* Li$_3$B$_5$O$_{10}$H$_2$ (P4$_1$2$_1$2): r²SCAN H 1s orbital occupancy per atom 0.4, band center ε_1s − E$_{VBM}$ of occupied H states -5.98 eV, B 2p orbital occupancy per atom 1.1, band center ε_2p − E$_{VBM}$ of occupied B states -5.04 eV, O 2p orbital occupancy per atom 5.0, band center ε_2p − E$_{VBM}$ of occupied O states -2.94 eV